At the r2SCAN level, ErAgTe2 (space group P-421m, No. 113) (P = 2 GPa) shows a cell volume per atom of 28.3 Å3/atom.

At the PET-OMAD-S (machine-learned potential) level, CaIrPb2 (space group Cmcm, No. 63) ((001) biaxial strain, ε = +1%) shows a cell volume per atom of 23.9 Å3/atom.

According to MACE-MPA-0 (machine-learned potential), Cd5Pb3S7Te (space group Cm, No. 8) (remark: without LO-TO splitting) has a highest Γ-point phonon frequency of 262 cm-1.

According to optB88-vdW, half-Heusler LiInGe has a Poisson's ratio (Voigt–Reuss–Hill average) of 0.199, a vL (polycrystal) of 4.054 km s⁻¹, a S-wave velocity of the polycrystalline material of 2.485 km s⁻¹ and a Debye temperature ΘD from the average sound velocity of 290.2 K.

At the r2SCAN level, Cu3AgSn5 (space group I-4m2, No. 119) shows an E_f of 0.08 eV/atom.

According to PET-OMat-S (machine-learned potential), CoIn3Sb3 (space group Fmm2, No. 42) has a wavenumber of the lowest-lying optical phonon at the Brillouin zone centre (negative if imaginary) of -53.27 cm-1.

At the TM level, Co2NiAl3 (space group P4/mmm, No. 123) (remark: doubtful: it includes the strain energy of another functional's geometry) shows an E_f of -0.61 eV/atom.

According to LAK, AsSnPS6 (space group R3) has a directionally averaged hole effective mass (harmonic mean) of 0.521 m₀.

At the LDA level, Ir6LiAl5 (space group Cmmm, No. 65) (remark: doubtful: it includes the strain energy of another functional's geometry) shows an E_f of -0.90 eV/atom.

At the PBEsol level, Li2GaMnSe4 (space group P2/m, No. 10) (AFM stacking of FM (100) layers) shows a cell volume per atom of 18.5 Å3/atom.

According to PBEsol, TaNi6Cd (space group P4/mmm) (-3% biaxial strain in the (001) plane) has a reflectance (589 nm) of 62.22 %, an index of refraction n for 589 nm light of 2.733, an extinction coefficient k at 589 nm of 3.873, an index of refraction n for 193 nm light of 1.210 and an extinction coefficient k at 193 nm of 1.992.

According to SevenNet-0 (machine-learned potential), BeMg3Te4 (space group P-4m2, No. 115) has a cell volume per atom of 31.3 Å3/atom.